Computed values

CsRbPuO3 in C2/c / r²SCAN+U / sizes of spin moments (with spin-orbit coupling, Pu): 3.20 μB / net spin moment (with spin-orbit coupling): 3.86 μB per formula unit
Pd$_{2}$Pt$_{5}$V in #55 / r2SCAN / sizes of spin moments (with spin-orbit coupling, V): 1.19 μB / net spin moment (with spin-orbit coupling): 0.88 μB per formula unit
EuHgSn in P63mc / r2SCAN / sizes of spin moments (with spin-orbit coupling, Eu): 6.83 μB / net spin moment (with spin-orbit coupling): 6.98 μB per formula unit
CeUBr2Cl4 in Pm / r²SCAN+U / sizes of spin moments (with spin-orbit coupling, Ce): 0.98 μB / sizes of spin moments (with spin-orbit coupling, U): 2.66 μB
O$_{12}$P$_{4}$RbYb in #14 / r2SCAN / sizes of spin moments (with spin-orbit coupling, Yb): 0.89 μB / net spin moment (with spin-orbit coupling): 0.92 μB per formula unit
Ag$_{3}$NpS$_{4}$ in #13 / r2SCAN / sizes of spin moments (with spin-orbit coupling, Np): 2.72 μB
CoCuO$_{6}$Te in #7 / r²SCAN+U / sizes of spin moments (with spin-orbit coupling, Cu): 1.03 μB
Br$_{8}$Co$_{2}$Tl$_{3}$ in #2 / r²SCAN+U+rVV10 / sizes of spin moments (with spin-orbit coupling, Co): 2.53 μB / net spin moment (with spin-orbit coupling): 5.07 μB per formula unit
AmSb in Fm-3m / r²SCAN+rVV10 / sizes of spin moments (with spin-orbit coupling, Am): 6.12 μB
Cs$_{3}$NpSe$_{6}$U$_{2}$ in #12 / r²SCAN+rVV10 / sizes of spin moments (with spin-orbit coupling, U): 2.51 μB / sizes of spin moments (with spin-orbit coupling, Np): 3.62 μB / net spin moment (with spin-orbit coupling): 9.65 μB per formula unit
Co$_{2}$PtTi$_{2}$ in #127 / r2SCAN / sizes of spin moments (with spin-orbit coupling, Co): 1.07 μB
Cs$_{4}$Pa$_{3}$Se$_{12}$U in #229 / r²SCAN+rVV10 / sizes of spin moments (with spin-orbit coupling, U): 1.18 μB
BiFeO$_{6}$Sr$_{2}$ in #87 / r²SCAN+U / sizes of spin moments (with spin-orbit coupling, Fe): 3.94 μB
Cm$_{4}$Si$_{3}$S$_{12}$ in #161 / r2SCAN / sizes of spin moments (with spin-orbit coupling, Cm): 6.57 μB
SrCuW2O8 in P-1 / r2SCAN / sizes of spin moments (with spin-orbit coupling, Cu): 0.66 μB
Co$_{3}$IrNb$_{2}$ in #194 / r2SCAN / sizes of spin moments (with spin-orbit coupling, Co): 1.64 μB
Cl$_{6}$InPuSr in #163 / r²SCAN+U / sizes of spin moments (with spin-orbit coupling, Pu): 4.56 μB / net spin moment (with spin-orbit coupling): 4.86 μB per formula unit
CoIr$_{2}$Si in #63 / r2SCAN / sizes of spin moments (with spin-orbit coupling, Ir): 0.22 μB / sizes of spin moments (with spin-orbit coupling, Co): 1.97 μB / net spin moment (with spin-orbit coupling): 2.29 μB per formula unit
Ga$_{2}$IrNi$_{2}$RhTi$_{2}$ in #115 / r2SCAN / sizes of spin moments (with spin-orbit coupling, Ni): 0.67 μB
Li$_{6}$N$_{6}$U$_{2}$Zr in #162 / r2SCAN / sizes of spin moments (with spin-orbit coupling, U): 1.38 μB
As$_{2}$CuO$_{8}$Pb$_{2}$ in #12 / r²SCAN+U / sizes of spin moments (with spin-orbit coupling, Cu): 0.70 μB
CoRh4Pt5 in Pmmm / r2SCAN / sizes of spin moments (with spin-orbit coupling, Co): 2.26 μB
Ir$_{2}$MnRh in #119 / r2SCAN / sizes of spin moments (with spin-orbit coupling, Mn): 3.61 μB
Ca$_{2}$CrO$_{6}$W in #2 / r²SCAN+U / sizes of spin moments (with spin-orbit coupling, Cr): 2.33 μB / sizes of spin moments (with spin-orbit coupling, W): 0.38 μB / net spin moment (with spin-orbit coupling): 2.03 μB per formula unit
Ba$_{2}$MnO$_{6}$Po in #225 / r²SCAN+U / sizes of spin moments (with spin-orbit coupling, Mn): 2.86 μB
ClI$_{5}$Mn$_{2}$ in #6 / r²SCAN+U+rVV10 / sizes of spin moments (with spin-orbit coupling, Mn): 4.34 μB
F$_{6}$FeFr$_{2}$Rb in #225 / r²SCAN+U / sizes of spin moments (with spin-orbit coupling, Fe): 4.10 μB / net spin moment (with spin-orbit coupling): 5.00 μB per formula unit
Ni$_{3}$Pt in #44 / r2SCAN / sizes of spin moments (with spin-orbit coupling, Ni): 0.84 μB / sizes of spin moments (with spin-orbit coupling, Pt): 0.34 μB / net spin moment (with spin-orbit coupling): 2.63 μB per formula unit
GeIrV in #187 / r2SCAN / sizes of spin moments (with spin-orbit coupling, V): 1.62 μB
Cs$_{3}$Nb$_{2}$O$_{8}$Pu in #164 / r2SCAN / sizes of spin moments (with spin-orbit coupling, Pu): 4.24 μB
Ac2HgPuO8 in P2/m / r2SCAN / sizes of spin moments (with spin-orbit coupling, Pu): 0.37 μB
CuGdPbSe$_{3}$ in #63 / r²SCAN+rVV10 / sizes of spin moments (with spin-orbit coupling, Gd): 6.96 μB